DFT results

- β-gallia, defect pair of Zr at the Ga position and a missing O atom, on the Ga site with 6 O neighbours at a mean 2.00 Å and the O site with 3 Ga neighbours at a mean 1.87 Å, net spin 0 μB at charge +1 and 1 μB at charge 0: r2SCAN meta-GGA (remark: the pair isn't bound at some charges; one charge would lose its carrier to a band; the host also self-traps holes; such values missed their lab check) FWHM at 0 K of the luminescence from hole capture by a centre of charge 0 0.47 eV
- HfO₂ (hafnium dioxide) (space group Pca2₁), W at the Hf position, net spin 1 μB at charge -3 and 0 μB at charge -4: HSE06 hybrid DFT (remark: such values missed their lab check) FWHM at 0 K of the luminescence from hole capture by a centre of charge -4 0.41 eV